Computed values

* Ga2AlInAs2Sb2 (space group Pm), 1 + 1 superlattice: PET-OMAD-S (machine-learned potential) formation enthalpy -0.20 eV/atom
* TiCoPtAl (space group Pmmm, #47): DFT-LDA (remark: doubtful: it includes the strain energy of another functional's geometry) formation enthalpy -0.69 eV/atom
* Co3SiGe (space group P-6m2, #187), (1,1) superlattice: GGA-PBE (remark: doubtful: it includes the strain energy of another functional's geometry) formation enthalpy -0.15 eV/atom
* ordered Mg0.5Zn0.5Se (space group Pca2_1, #29), (2,2) superlattice: BLYP+D3 formation enthalpy -1.15 eV/atom
* ordered HgTe0.25S0.25Se0.5 (space group P3m1, #156), (1,1) superlattice: r2SCAN meta-GGA (remark: doubtful: it includes the strain energy of another functional's geometry) formation enthalpy -0.23 eV/atom
* NaAuO (space group Cmme): GGA-PBEsol (remark: doubtful) formation enthalpy -0.74 eV/atom
* ordered Ga0.75Al0.25P0.5As0.5 (space group Cm, #8): r2SCAN meta-GGA formation enthalpy -0.52 eV/atom
* ordered Cs0.5K0.5SnP (space group P3m1, #156), (1,1) superlattice: PET-OMAD-S (machine-learned potential) formation enthalpy -0.36 eV/atom
* SnTeSe (space group C2/m): PBE+D3(BJ) formation enthalpy -0.24 eV/atom
* YAgMg (space group P6_3/mmc, #194): vdW-DF-cx (remark: doubtful: it includes the strain energy of another functional's geometry) formation enthalpy -0.21 eV/atom
* Si6GeCSn4 (space group Pc, #7), (2,2) superlattice: WC (remark: doubtful: it includes the strain energy of another functional's geometry) formation enthalpy 0.21 eV/atom
* CoNiSi2Ge2 (space group R-3m), 2 + 2 superlattice: GGA-PBEsol formation enthalpy -0.37 eV/atom
* Li2TaSbS6 (space group R3, #146), (1,1) superlattice: GGA-PBEsol formation enthalpy -0.69 eV/atom
* ordered SnS0.5Te0.5 (space group Pm, #6): r2SCAN meta-GGA (remark: doubtful: it includes the strain energy of another functional's geometry) formation enthalpy -0.32 eV/atom
* Ga2AlAs3 (space group P3m1, #156): LAK (remark: doubtful: it includes the strain energy of another functional's geometry) formation enthalpy -0.51 eV/atom
* ordered Ba0.5Sr0.5O2 (space group C2/m, #12), (2,2) superlattice: SevenNet-0 (machine-learned potential) formation enthalpy -1.86 eV/atom